Simulation summary

Formula, Theory, new Ge–I bond length in the first product [Å], "Ge-I Mayer BO (bond formed, product 1)", Hirshfeld atomic charge of germanium in product 1 [e], Newly formed H–H bond length in the second product [Å], Order of the new H–H bond in the second reaction product from Mayer analysis
the gas-phase protolysis GeH2I2 + HI → GeHI3 + H2, ωB97X-D3(BJ), 2.47, 1.08, 0.24, 0.76, 1.00